Computed values

HSE06 predicts that the (010) surface of IrSi (space group P21/c) (20.5 Å film) (remark: doubtful: it includes the strain energy of another functional's geometry) has a surface energy of 2.36 J/m2. r2SCAN gives a (0 0 1)-oriented surface of monoclinic aluminium niobate (slab thickness = 12.3 Å) a surface energy of 0.89 J/m2.